Computed values

| Crystal | Space group | System | Method | Remark | Vacuum work function [eV] |
|---|---|---|---|---|---|
| triclinic BaRh2F12 | P-1, #2 | ultrathin sheet, 1 monolayer | rVV10 | - | 8.74 |
| trigonal NiCu5 (11-20) surface | P-3m1, #164 | 3.8 Å slab | r2SCAN+rVV10 | - | 4.50 |
| CrAs2 | C2/m | (110) surface, 8.8 Å film | v2-sregTM | doubtful | 4.80 |
| monoclinic Au3InSbBi (100) surface | P2_1/m, #11 | 14.8 Å slab | rev-vdW-DF2 | - | 4.37 |
| HfZr3CN3 | P4mm | (110) surface, 11.4 Å film | DFT (PBEsol) | - | 2.58 |
| monoclinic Ba5Mg (100) surface | C2/m, #12 | 13.6 Å slab | DFT (PBEsol) | - | 2.46 |
| monoclinic AuSn4Sb2 (100) surface | C2/m, #12 | 11.9 Å slab | DFT (r2SCAN) | - | 4.11 |
| orthorhombic Ni2AgSn (100) surface | Ama2, #40 | 4.4 Å slab | r2SCAN+SOC | - | 4.54 |
| ZrTe2 | R-3m | sheet, 4 layers | rVV10 | doubtful | 5.01 |
| Nb2CuCS2 | P3m1 | (11-20) surface, 10.0 Å film | HSEsol | - | 4.51 |
| orthorhombic Mo6Ag (010) surface | Fmmm, #69 | 4.4 Å slab | BEEF-vdW | - | 4.54 |
| Bi4Sb2S2Te7 | - | Cd substituting for Bi (site 2 of 4) in a sheet, 25% Cd | rev-vdW-DF2 | doubtful | 5.61 |